r2SCAN meta-GGA predicts that Co4Ni(001) surface in #71 (film thickness 12.2 Å) has a density of states within about 0.2 eV of the Fermi level of 0.906 states/eV per atom, a spin polarisation near the Fermi level of -68.45 % and a largest spin moment on one atom of 1.963 μB.